Calculated properties

Calculations on Na₃RhH₄ (Cmcm, No. 63) with r2SCAN yield a field gradient Vzz (Rh) of 18.6 ×10²¹ V/m² and a field gradient's asymmetry (Rh) of 0.04.